Simulation summary

DFT (r2SCAN) run on CuGaTe4Zn2 (100) in I-4, No. 82 finished: specific surface energy = 0.6 J/m^2
r2SCAN+U, at 0 K, by one route run on MnTiO3 in R3c finished: spontaneous polarisation = 90.7 μC cm⁻²
Boltzmann equation in PET-MAD, on a structure that the potential relaxed and DFT didn't run on Lu4Ti3O12 in P1, temperature: 300 finished: relative coherence contribution to the lattice thermal conductivity at 300 K (BTE, machine-learned potential) = 15.74 %, 4-phonon scattering normalised by total scattering for heat-transporting modes at 300 K (phonon Boltzmann equation, MLFF) = 6.1 %, κ-weighted median phonon MFP (MLIP, BTE, 300 K) = 33.6 nm, lattice contribution to the a-axis thermal conductivity at 300 K (MLFF + BTE) = 4.09 W/m·K, lattice thermal conductivity along the b axis at 300 K from the Boltzmann transport equation with a machine-learning potential = 4.31 W/m·K, κL,c(300 K) from MLIP + phonon BTE = 3.44 W/m·K
DFT (r2SCAN) run on Be3FeMo2Ta6 in P-3m1, No. 164 finished: compression modulus = 199 GPa
DFT (r2SCAN) run on Ge3O8Ti (010) in Immm, No. 71 finished: specific surface energy = 1.1 J/m^2
DFT (r2SCAN) run on CrS3Tm in P6_322, No. 182 (remark: 4f moments left out) finished: maximum local moment m_max = 2.64 μ_B, saturation magnetisation μ_0M_s = 0.00 T, E(lowest non-FM order) − E(FM) = -84 meV per magnetic atom
DD-r2SCANH with spin-orbit coupling run on CsKMgCl4 in Pnma finished: theoretical band gap = 9.1 eV
r2SCAN+rVV10 run on AsBiSTe2 (0001) in R3m, No. 160 finished: specific surface energy = 0.2 J/m^2